[LAK with a full core hole on r²SCAN geometries] low-density a-InGaZnO4 (ρ = 4.75 g/cm³), O atom (of a hydroxyl; neighbours Ga at 2.04 Å (which has 5 O), In at 2.26 Å (5 O), In at 2.42 Å (6 O); H at 0.976 Å; 0.98 Å from the defect) at interstitial H (charge +1; as a hydroxyl; nearest metals Ga at 2.5 Å, In at 2.8 Å, In at 2.9 Å, In at 3.0 Å and In at 3.0 Å) (remark: such values missed their lab check; a learned potential made the glass; includes a lasting rearrangement of the glass): shift of the onset of the O K-edge absorption (relative to the same atom without the defect) = 1.92 eV, shift of the centroid of the O K-edge absorption (relative to the same atom without the defect) = 0.91 eV